{"formula": "TaCp(CO)2 adsorbed on N-terminated ε-TaN(10-11)", "xc": "rev-vdW-DF2", "net Bader charge on the adsorbate [e]": -1.19, "work function change on adsorption (one adsorbate per 1.96 nm²) [eV]": -0.07, "highest harmonic wavenumber of the adsorbate [cm-1]": 3171}
{"formula": "Ru(EtCp)2 adsorbed on fluorinated monoclinic HfO2(-111), with 18.3 F per nm²", "case": "not dissociated, surface concentration 0.76E14 cm-2", "xc": "r2SCAN+rVV10", "remark": "the surface is metastable, as it has a lower form; a bond of the surface opens", "net Bader charge on the adsorbate [e]": 0.07, "vacuum level shift on adsorption [eV]": -0.26}
{"formula": "Ir(111) with adsorbed CHCHCHCCHCHO", "xc": "rev-vdW-DF2", "net Bader charge on the adsorbate [e]": -0.69, "work function change on adsorption (one adsorbate per 1.03 nm²) [eV]": -1.21, "highest harmonic wavenumber of the adsorbate [cm-1]": 2992}
{"formula": "GaMe3 adsorbed on bare Ge(100), with buckled dimers (p(2×2))", "case": "coverage 0.78 per nm², intact", "xc": "r2SCAN+rVV10", "remark": "distant slab atoms move, so it may depend on the cell's size; at best metastable, as a reacted form is lower in r2SCAN+rVV10", "net Bader charge on the adsorbate [e]": -0.17, "vacuum level shift on adsorption [eV]": 0.35}
{"formula": "COOH adsorbed on Co(0001)", "xc": "rev-vdW-DF2", "net Bader charge on the adsorbate [e]": -0.49, "work function change on adsorption (one adsorbate per 0.85 nm²) [eV]": -0.07, "highest harmonic wavenumber of the adsorbate [cm-1]": 3560}
{"formula": "acetic acid adsorbed on bare anatase TiO2(101)", "case": "not dissociated, surface concentration 0.86E14 cm-2", "xc": "r2SCAN+rVV10", "net Bader charge on the adsorbate [e]": 0.04, "vacuum level shift on adsorption [eV]": -0.63}
{"formula": "N₂ adsorbate on non-crystalline InGaZnO₄ with an areal density of 6.9 OH groups per nm²", "case": "not dissociated, surface concentration 0.86E14 cm-2", "xc": "r2SCAN+rVV10", "remark": "one small patch, and a learned potential made the glass; the surface is metastable, as it has a lower form", "net Bader charge on the adsorbate [e]": 0.00, "vacuum level shift on adsorption [eV]": -0.02}
{"formula": "adsorbed SiHCl₂ on the Si-terminated (111) surface of CoSi₂ at a preadsorbed Si coverage of 16.1 atoms nm⁻²", "case": "periodic surface cell of 1.12 square nanometres", "xc": "rev-vdW-DF2", "net Bader charge on the adsorbate [e]": -0.07, "work function change on adsorption [eV]": 0.03, "highest harmonic wavenumber of the adsorbate [cm-1]": 2158}
{"formula": "H₂S on fluorinated wurtzite ZnO(0001) (5.6 bridging F/nm²)", "case": "not dissociated, surface concentration 0.92E14 cm-2", "xc": "r2SCAN+rVV10", "remark": "the slab has an unscreened polarization field; at best metastable, as a reacted form is lower in r2SCAN+rVV10", "net Bader charge on the adsorbate [e]": 0.14, "vacuum level shift on adsorption [eV]": -0.32}
{"formula": "cyclo[CH(SiH2)CHCHCHCH] adsorbed on Si-terminated hexagonal MoSi2(10-11)", "xc": "rev-vdW-DF2", "net Bader charge on the adsorbate [e]": -1.20, "work function change on adsorption (one adsorbate per 1.07 nm²) [eV]": -0.65, "highest harmonic wavenumber of the adsorbate [cm-1]": 3116}
{"formula": "C2H4 adsorbed on α-cristobalite SiO2(101) with 2.4 OSiMe3 and 2.4 OH per nm²", "case": "coverage 0.61 per nm², intact", "xc": "r2SCAN+rVV10", "remark": "one of several forms of this termination", "net Bader charge on the adsorbate [e]": 0.01, "vacuum level shift on adsorption [eV]": 0.01}
{"formula": "Ti(CH3C(CH2)CH3)F3 adsorbed on Al-terminated γ-TiAl(110)", "xc": "rev-vdW-DF2", "net Bader charge on the adsorbate [e]": -1.86, "work function change on adsorption (one adsorbate per 1.37 nm²) [eV]": -0.03, "highest harmonic wavenumber of the adsorbate [cm-1]": 3021}
{"formula": "Hf(OEt)4 adsorbed on bare Cu2O(111)", "case": "not dissociated, surface concentration 0.81E14 cm-2", "xc": "r2SCAN+rVV10", "net Bader charge on the adsorbate [e]": 0.05, "vacuum level shift on adsorption [eV]": -0.71}
{"formula": "acetylacetone (enol) adsorbed on GaN(0001), with NH2 on three in four of the top Ga atoms and NH3 on the rest", "case": "not dissociated, surface concentration 0.95E14 cm-2", "xc": "r2SCAN+rVV10", "remark": "the slab has an unscreened polarization field", "net Bader charge on the adsorbate [e]": -0.02, "vacuum level shift on adsorption [eV]": -0.29}
{"formula": "RuO4 adsorbed on bare RuAl(110)", "case": "coverage 1.00 per nm², intact", "xc": "r2SCAN+rVV10", "remark": "partly dissociated, with a bond stretched by over 18%; at best metastable, as a reacted form is lower in r2SCAN+rVV10", "net Bader charge on the adsorbate [e]": -3.91, "work function change on adsorption [eV]": 0.20}
{"formula": "cyclo[C(CF3)CHC(CF3)OSiHO] adsorbed on Cu(111)", "xc": "rev-vdW-DF2", "net Bader charge on the adsorbate [e]": -0.39, "work function change on adsorption (one adsorbate per 1.41 nm²) [eV]": 0.34, "highest harmonic wavenumber of the adsorbate [cm-1]": 3108}
{"formula": "SiH3SiHSiH3 adsorbed on Ru/Si-terminated CsCl-type RuSi(110) precovered with 1.2 dmbd per nm²", "case": "1.7 nm² cell, dmbd: 2,3-dimethylbutadiene", "xc": "rev-vdW-DF2", "remark": "a bond is so stretched that an adsorbate may be little more than its pieces; an adsorbed state may be short-lived", "net Bader charge on the adsorbate [e]": 0.25, "work function change on adsorption [eV]": -0.13, "highest harmonic wavenumber of the adsorbate [cm-1]": 2091}
{"formula": "SiClI on MnP-type RhSi(011), Si-terminated, in the b < a < c axis setting", "xc": "rev-vdW-DF2", "net Bader charge on the adsorbate [e]": 0.28, "work function change on adsorption (one adsorbate per 1.58 nm²) [eV]": -0.04, "highest harmonic wavenumber of the adsorbate [cm-1]": 512}
{"formula": "MeSH adsorbed on bare Rh(111)", "case": "not dissociated, surface concentration 1.01E14 cm-2", "xc": "r2SCAN+rVV10", "remark": "at best metastable, as a reacted form is lower in r2SCAN+rVV10", "net Bader charge on the adsorbate [e]": 0.14, "work function change on adsorption [eV]": -1.10}
{"formula": "atomic N adsorbed on Ru(0001), with a quarter layer of O in hcp hollows (2×2)", "case": "0.99/nm² coverage", "xc": "r2SCAN+rVV10", "net Bader charge on the adsorbate [e]": -0.83, "work function change on adsorption [eV]": 0.19, "magnitude of the adsorbate's Hirshfeld spin moment [μB]": 0.00}
{"formula": "ethanethiol on the clean Pt(111) surface", "case": "not dissociated, surface concentration 0.94E14 cm-2", "xc": "r2SCAN+rVV10", "net Bader charge on the adsorbate [e]": 0.33, "work function change on adsorption [eV]": -1.19}
{"formula": "MoI₂ on N-precovered Mo(110) (10.7 N/nm²)", "case": "periodic surface cell of 1.12 square nanometres", "xc": "rev-vdW-DF2", "remark": "the surface itself rearranges; the layer has a lower arrangement that the search missed", "net Bader charge on the adsorbate [e]": 0.86, "work function change on adsorption [eV]": -0.16, "highest harmonic wavenumber of the adsorbate [cm-1]": 308}
{"formula": "AlEt3 adsorbed on hydroxylated hexagonal La2O3(0001), with 10.0 OH per nm²", "case": "not dissociated, surface concentration 0.83E14 cm-2", "xc": "r2SCAN+rVV10", "remark": "one of several forms of this termination; the surface is metastable, as it has a lower form", "net Bader charge on the adsorbate [e]": 0.00, "vacuum level shift on adsorption [eV]": 0.94}
{"formula": "CHNH adsorbed on Si-terminated IrSi(011) (axes b < a < c)", "xc": "rev-vdW-DF2", "net Bader charge on the adsorbate [e]": -0.54, "work function change on adsorption (one adsorbate per 1.57 nm²) [eV]": -0.49, "highest harmonic wavenumber of the adsorbate [cm-1]": 3398}
{"formula": "SiMe3(NMe2) adsorbed on bare Ta(110)", "case": "coverage 0.81 per nm², intact", "xc": "r2SCAN+rVV10", "net Bader charge on the adsorbate [e]": -0.16, "work function change on adsorption [eV]": -1.49}
{"formula": "AlH(N(CH3)3) adsorbed on Al-terminated θ-CuAl2(001)", "xc": "rev-vdW-DF2", "net Bader charge on the adsorbate [e]": -0.01, "work function change on adsorption (one adsorbate per 1.46 nm²) [eV]": -1.07, "highest harmonic wavenumber of the adsorbate [cm-1]": 3038}
{"formula": "XeF₂ adsorbate on non-crystalline Al₂O₃ with an areal density of 7.2 OH groups per nm²", "case": "not dissociated, surface concentration 0.90E14 cm-2", "xc": "r2SCAN+rVV10", "remark": "one small patch, and a learned potential made the glass; the surface is metastable, as it has a lower form; at best metastable, as a reacted form is lower in r2SCAN+rVV10", "net Bader charge on the adsorbate [e]": -0.04, "vacuum level shift on adsorption [eV]": -0.40}
{"formula": "Zr(N(CH3)2) adsorbed on Si-terminated ZrSi2(021) (axes c < a < b)", "xc": "rev-vdW-DF2", "net Bader charge on the adsorbate [e]": 0.98, "work function change on adsorption (one adsorbate per 0.92 nm²) [eV]": -0.82, "highest harmonic wavenumber of the adsorbate [cm-1]": 2965}
{"formula": "Ti(CH3CH(CH2)CH3)CpCl2 adsorbed on Al-terminated Al3Ti(110)", "xc": "rev-vdW-DF2", "net Bader charge on the adsorbate [e]": -1.92, "work function change on adsorption (one adsorbate per 1.87 nm²) [eV]": -0.21, "highest harmonic wavenumber of the adsorbate [cm-1]": 3137}
{"formula": "SiMe3(OEt) adsorbed on bare RuO2(110)", "case": "not dissociated, surface concentration 0.85E14 cm-2", "xc": "r2SCAN+rVV10", "remark": "the slab's magnetism is unchecked; the slab's magnetism is probably much exaggerated", "net Bader charge on the adsorbate [e]": 0.23, "work function change on adsorption [eV]": -1.27, "magnitude of the adsorbate's Hirshfeld spin moment [μB]": 0.01}
{"formula": "CF₃COOH(ads) on TiN(111) with oxygen termination (1 ML, next nitrogen sites) and an H:O ratio of 1:3 in the terminating layer, H being bound to O", "case": "not dissociated, surface concentration 1.08E14 cm-2", "xc": "r2SCAN+rVV10", "remark": "an idealized termination", "net Bader charge on the adsorbate [e]": -0.06, "work function change on adsorption [eV]": 0.81}
{"formula": "Ti(N(CH3)2) adsorbed on Si-terminated C49-TiSi2(021) (axes a < c < b)", "xc": "rev-vdW-DF2", "net Bader charge on the adsorbate [e]": 0.89, "work function change on adsorption (one adsorbate per 1.36 nm²) [eV]": -0.56, "highest harmonic wavenumber of the adsorbate [cm-1]": 2984}